Task: estimate the r²SCAN result for La$_5$RuAg in C2/c.
Answer: La 5d projected DOS at the Fermi level (states/eV per La atom) 0.91, La 4f projected DOS at the Fermi level (states/eV per La atom) 0.10, Ru 4d projected DOS at the Fermi level (states/eV per Ru atom) 0.32 and Ag 4d projected DOS at the Fermi level (states/eV per Ag atom) 0.050

Task: estimate the r²SCAN result for Ca$_2$AgGe$_2$ in P4/mbm.
Answer: Ca 3d projected DOS at the Fermi level (states/eV per Ca atom) 0.33, Ag 4d projected DOS at the Fermi level (states/eV per Ag atom) 0.095, Ge 4s projected DOS at the Fermi level (states/eV per Ge atom) 0.024 and Ge 4p projected DOS at the Fermi level (states/eV per Ge atom) 0.56

Task: estimate the r²SCAN result for Ni$_4$GaP in Pmc2$_1$.
Answer: Ni 3d projected DOS at the Fermi level (states/eV per Ni atom) 0.28, Ga 4s projected DOS at the Fermi level (states/eV per Ga atom) 0.047, Ga 4p projected DOS at the Fermi level (states/eV per Ga atom) 0.17 and P 3p projected DOS at the Fermi level (states/eV per P atom) 0.25

Task: estimate the r²SCAN+rVV10 result for CoNb3Se8 in Pmm2.
Answer: Co 3d projected DOS at the Fermi level (states/eV per Co atom) 0.43, Nb 4d projected DOS at the Fermi level (states/eV per Nb atom) 1.09 and Se 4p projected DOS at the Fermi level (states/eV per Se atom) 0.16

Q: What does r²SCAN give for HfRhGa$_5$ in P4/mmm?
A: The Hf 5d projected DOS at the Fermi level (states/eV per Hf atom) is 0.53, the Rh 4d projected DOS at the Fermi level (states/eV per Rh atom) is 0.30, the Ga 4s projected DOS at the Fermi level (states/eV per Ga atom) is 0.063 and the Ga 4p projected DOS at the Fermi level (states/eV per Ga atom) is 0.18.

Task: estimate the r²SCAN result for Zr$_2$Rh$_3$Sn$_2$ in R3m.
Answer: Zr 4d projected DOS at the Fermi level (states/eV per Zr atom) 0.49, Rh 4d projected DOS at the Fermi level (states/eV per Rh atom) 0.56, Sn 5s projected DOS at the Fermi level (states/eV per Sn atom) 0.017 and Sn 5p projected DOS at the Fermi level (states/eV per Sn atom) 0.36

Task: estimate the r²SCAN+rVV10 result for Hg$_2$TaF$_6$ in Cmmm.
Answer: Hg 5d projected DOS at the Fermi level (states/eV per Hg atom) 0.005, Ta 5d projected DOS at the Fermi level (states/eV per Ta atom) 0.005 and F 2p projected DOS at the Fermi level (states/eV per F atom) 0.003

Task: estimate the r²SCAN+rVV10 result for AuSb$_2$ in Cmcm.
Answer: Au 5d projected DOS at the Fermi level (states/eV per Au atom) 0.082, Sb 5s projected DOS at the Fermi level (states/eV per Sb atom) 0.039 and Sb 5p projected DOS at the Fermi level (states/eV per Sb atom) 0.50

Task: estimate the r²SCAN+rVV10 result for Ba$_3$Si in Pnma.
Answer: Ba 5d projected DOS at the Fermi level (states/eV per Ba atom) 0.42 and Si 3p projected DOS at the Fermi level (states/eV per Si atom) 0.089

Task: estimate the r²SCAN+rVV10 result for Ba$_8$NiCu$_2$ in C2/m.
Answer: Ba 5d projected DOS at the Fermi level (states/eV per Ba atom) 0.76, Ni 3d projected DOS at the Fermi level (states/eV per Ni atom) 0.15 and Cu 3d projected DOS at the Fermi level (states/eV per Cu atom) 0.038

Q: What does r²SCAN give for Sc4RuBi in C2/c?
A: The Sc 3d projected DOS at the Fermi level (states/eV per Sc atom) is 0.84, the Ru 4d projected DOS at the Fermi level (states/eV per Ru atom) is 0.13, the Bi 6s projected DOS at the Fermi level (states/eV per Bi atom) is 0.012 and the Bi 6p projected DOS at the Fermi level (states/eV per Bi atom) is 0.13.

Task: estimate the r²SCAN result for La3MgN3 in P4/mmm.
Answer: La 5d projected DOS at the Fermi level (states/eV per La atom) 0.47, La 4f projected DOS at the Fermi level (states/eV per La atom) 0.055 and N 2p projected DOS at the Fermi level (states/eV per N atom) 0.15